| Formula | Symmetry | Case | Theory | Remark | Result |
|---|---|---|---|---|---|
| ε1-Cu3Ge | Pmmn | -1.5% uniaxial strain along [001] | MACE-MPA-0 (machine-learned potential) | - | strain-induced change in total energy 1.023 meV/atom; σ (uniaxial, tension positive) -1.726 GPa |
| YAl3O6 | R3, No. 146 | +0.75% [0001] uniaxial strain | PET-OMAD-S (machine-learned potential) | - | strain-induced change in total energy 0.514 meV/atom; σ (uniaxial, tension positive) 2.283 GPa |
| aluminium arsenide | P4_2/mnm, No. 136 | -3.6% strain along [110], no Poisson relaxation | optPBE-vdW | - | strain-induced change in total energy 9.478 meV/atom; σ (uniaxial, tension positive) -3.365 GPa |
| barium aluminum niobate | Fm-3m, No. 225 | +3% [111] uniaxial strain | r2SCAN meta-GGA | - | strain-induced change in total energy 11.06 meV/atom; σ (uniaxial, tension positive) 9.182 GPa |
| pyrochlore scandium pyrosilicate | - | biaxially strained by -3% in the (111) plane, cell otherwise fixed | rigid-ion Morse (force field) | - | strain-induced change in total energy 30.56 meV/atom; average in-plane normal stress (+ tensile, − compressive) -18.44 GPa |
| Sr3Ag2Mg2P4 | P-3m1, No. 164 | biaxially strained by +2% in the (10-10) plane, cell otherwise fixed | DFT (PBEsol) | - | strain-induced change in total energy 7.623 meV/atom; average in-plane normal stress (+ tensile, − compressive) 2.572 GPa |
| In2NP | P3m1, No. 156 | biaxially strained by +1.5% in the (0001) plane, cell otherwise fixed | HSEsol | - | strain-induced change in total energy 5.963 meV/atom; average in-plane normal stress (+ tensile, − compressive) 3.106 GPa |
| Ga2Se3 | I41md | +1.2% biaxial strain in the (001) plane | DFT (PBEsol) | - | strain-induced change in total energy 1.743 meV/atom; average in-plane normal stress (+ tensile, − compressive) 0.825 GPa |
| HgZnCdSe3 | Cc, No. 9 | -2% [010] uniaxial strain | r2SCAN meta-GGA | - | strain-induced change in total energy 1.802 meV/atom; σ (uniaxial, tension positive) -1.073 GPa |
| CuC2N3 | Cmcm | -2% biaxial strain in the (001) plane | r2SCAN+D3(BJ) | - | strain-induced change in total energy 1.151 meV/atom; average in-plane normal stress (+ tensile, − compressive) -0.764 GPa |
| BaTiNb2O8 | P-3m1, No. 164 | +1.5% [11-20] uniaxial strain | r2SCAN meta-GGA | - | strain-induced change in total energy 1.044 meV/atom; σ (uniaxial, tension positive) 1.330 GPa |
| barium fluosilicate | Fm-3m, No. 225 | +3% (001) biaxial strain | r2SCAN meta-GGA | - | strain-induced change in total energy 12.31 meV/atom; average in-plane normal stress (+ tensile, − compressive) 2.998 GPa |
| RbK2NaBr4 | P2/m, No. 10 | biaxially strained by +3% in the (001) plane, cell otherwise fixed | rev-vdW-DF2 | - | strain-induced change in total energy 6.578 meV/atom; average in-plane normal stress (+ tensile, − compressive) 0.923 GPa |
| AuSn2 | Pnnm, No. 58 | +4.5% (010) biaxial strain | DFT (PBEsol) | doubtful | strain-induced change in total energy 9.619 meV/atom |
| ZrO2 | Pca21 | -0.5% biaxial strain in the (010) plane | rigid-ion Morse (force field) | - | strain-induced change in total energy 0.966 meV/atom; average in-plane normal stress (+ tensile, − compressive) -2.732 GPa |
| TiSi3C4 | P3m1, No. 156 | +1.6% [1-100] uniaxial strain | DFT (PBEsol) | - | strain-induced change in total energy 3.159 meV/atom; σ (uniaxial, tension positive) 5.910 GPa |